[LAK] K2CdBr2Cl2 (space group C2/m) (remark: doubtful: it includes the strain energy of another functional's geometry): E_mix (ref. K2CdBr4 and K2CdCl4, both C2/m) = 5.064 meV atom⁻¹